At the r2SCAN level, orthorhombic GdZr$_2$Ir$_3$Sb$_3$ in Imm2 shows a shear modulus of 58 GPa and a tensile modulus of 154 GPa.